Calculated properties

PET-OMat-S (machine-learned potential) predicts that LiMnIrO₆ in P312 has a K0 of 57 GPa.
MACE-MPA-0+D3(BJ) (machine-learned potential) gives Mg₂Zn₂SSeTe₂ in P-4 a K0 of 51 GPa.
PBEsol predicts that PtPd₅Ag₄ in P4/mmm has a K0 of 171 GPa.
PET-MAD-S 1.6 (machine-learned potential) predicts that Mg₂CdSc₆In₃ in C2/m has a K0 of 59 GPa.